1. a single Mo adatom on one layer of pseudomorphic Re on Ru(0001): RPBE (remark: the same calculation in r2SCAN+rVV10 missed its lab check on metal adatoms; the added element's arrangement is assumed) adsorption energy relative to the free atom (negative = bound) -4.968 eV
2. clean Si(001)-(2×1) surface with Ge as the topmost atomic layer, neutral Sn atom on Si's site, 2.36 nm² cell: RPBE//r²SCAN+rVV10 (remark: r2SCAN+rVV10 missed its lab check) segregation energy from layer 9 to layer 2, negative if favorable -0.42 eV, energy change on moving the atom from the ninth to the third layer, between dimer rows -0.27 eV, E_seg(9→3), site below a dimer row, negative = favourable -0.19 eV, segregation energy from the ninth to the fourth atomic layer (between the dimer rows), negative if favourable -0.20 eV, E_seg, 9th → 4th layer, under a dimer row (negative if favorable) 0.00 eV, segregation energy from the ninth to the sixth atomic layer, negative if favourable -0.03 eV